RPBE run on Chevrel-phase Mo₃Te₄, (10-11) surface, slab: large (remark: relaxed again to a volume 8% larger than its try's) finished: adsorption energy of H by RPBE = 0.17 eV
r2SCAN+U run on VNi₇Mg₂₄O₃₂ (Pm-3m) finished: formation energy = -2.63 eV/atom